Simulation summary

Compound  Symmetry  Case  Method  Remark  Result
Mg2LaTaO6  R-3  +1% uniaxial strain along [11-20]  PBEsol  -  strain energy per atom 0.787 meV atom⁻¹; stress along the uniaxial loading direction (positive for tension) 2.131 GPa
Au2Ag2Ga  P4/mbm, #127  uniaxially strained by -2% along [110]  r2SCAN  doubtful  strain energy per atom 1.502 meV atom⁻¹
BaSrGeAs2  P21, #4  +1.5% (001) biaxial strain, out-of-plane dimension fixed  MACE-MPA-0 (machine-learned potential)  -  strain energy per atom 3.571 meV atom⁻¹; average in-plane stress (tensile positive) 1.216 GPa
BiSbO2Se  Cmmm  -2.25% biaxial strain in the (001) plane, other dimensions held  MS1  -  strain energy per atom 12.84 meV atom⁻¹; average in-plane stress (tensile positive) -5.078 GPa
AuSbO2  R-3m  -1% biaxial strain in the (0001) plane  MS1  -  strain energy per atom 1.208 meV atom⁻¹; average in-plane stress (tensile positive) -0.979 GPa
HfRuGe  Pnma, #62  (100) plane strained biaxially by -0.5%  SevenNet-l3i5 (machine-learned potential)  -  strain energy per atom 0.449 meV atom⁻¹; average in-plane stress (tensile positive) -0.847 GPa
thortveitite-type In2Si2O7  -  +1.6% axial strain along [001] at fixed cross-section  r2SCAN  -  strain energy per atom 1.989 meV atom⁻¹; stress along the uniaxial loading direction (positive for tension) 3.817 GPa
In2PAs  Pm, #6  (001) plane strained biaxially by +2.4%  PBEsol  -  strain energy per atom 10.47 meV atom⁻¹; average in-plane stress (tensile positive) 2.647 GPa
Mg4RhPd2Ag  R-3m, #166  +3% (11-20) biaxial strain, out-of-plane dimension fixed  SevenNet-0 (machine-learned potential)  -  strain energy per atom 17.54 meV atom⁻¹; average in-plane stress (tensile positive) 5.263 GPa
TaAu5  P4/mmm, #123  +1.5% axial strain along [100] at fixed cross-section  PET-OMat-S (machine-learned potential)  -  strain energy per atom 2.227 meV atom⁻¹; stress along the uniaxial loading direction (positive for tension) 2.526 GPa
Hg4STe3  P-43m  +1.5% biaxial strain in the (001) plane  PBEsol  -  strain energy per atom 1.471 meV atom⁻¹; average in-plane stress (tensile positive) 0.536 GPa
In5P2Bi2Sb  C2  -0.75% biaxial strain in the (001) plane  SG4  -  strain energy per atom 0.834 meV atom⁻¹; average in-plane stress (tensile positive) -0.555 GPa
ZrTiS4  P2/m, #10  (100) plane strained biaxially by -1.5%  rev-vdW-DF2  -  strain energy per atom 5.001 meV atom⁻¹; average in-plane stress (tensile positive) -2.631 GPa
Rb2AgTlF6  C2/m, #12  uniaxially strained by -2% along [100]  PET-OMAD-S (machine-learned potential)  -  strain energy per atom 0.627 meV atom⁻¹; stress along the uniaxial loading direction (positive for tension) -0.579 GPa
Ge6Se5Te  C2/m, #12  uniaxially strained by -3% along [100]  PBEsol  -  strain energy per atom 5.021 meV atom⁻¹; stress along the uniaxial loading direction (positive for tension) -2.251 GPa
CrCo7  P4/mmm, #123  (001) plane strained biaxially by -1.5%  MEAM (force field)  -  strain energy per atom 4.463 meV atom⁻¹; average in-plane stress (tensile positive) -4.385 GPa
Ga3AlPAs3  Pmm2, #25  uniaxially strained by +1.5% along [100]  GFN1-xTB (tight binding)  -  strain energy per atom 1.235 meV atom⁻¹; stress along the uniaxial loading direction (positive for tension) 1.174 GPa
Sn2PtS3Se3  P3m1, #156  (0001) plane strained biaxially by +0.8%  rev-vdW-DF2  -  strain energy per atom 1.205 meV atom⁻¹; average in-plane stress (tensile positive) 1.025 GPa
TaWCo6  Pmm2  +2% biaxial strain in the (001) plane, other dimensions held  PET-OMat-S (machine-learned potential)  -  strain energy per atom 15.46 meV atom⁻¹; average in-plane stress (tensile positive) 9.980 GPa
Pt4Cu3  R3, #146  uniaxially strained by -0.5% along [1-100]  MEAM (force field)  -  strain energy per atom 0.155 meV atom⁻¹; stress along the uniaxial loading direction (positive for tension) -0.712 GPa
HgZn4Te5  R3m, #160  +2% axial strain along [0001] at fixed cross-section  PBEsol  -  strain energy per atom 2.988 meV atom⁻¹; stress along the uniaxial loading direction (positive for tension) 1.715 GPa
scheelite LuNbO4  I41/a  +1.6% biaxial strain in the (001) plane  r2SCAN  -  strain energy per atom 5.991 meV atom⁻¹; average in-plane stress (tensile positive) 5.494 GPa
MgBi2O6  P42/mnm, #136  uniaxially strained by +1.5% along [110]  r2SCAN  -  strain energy per atom 2.001 meV atom⁻¹; stress along the uniaxial loading direction (positive for tension) 3.684 GPa
α-V2O5  Pmmn  +1.5% shear strain between [001] and [010]  CHGNet 0.3.0+D3(BJ) (machine-learned potential)  -  strain energy per atom 0.242 meV atom⁻¹; shear component of the stress tensor 0.397 GPa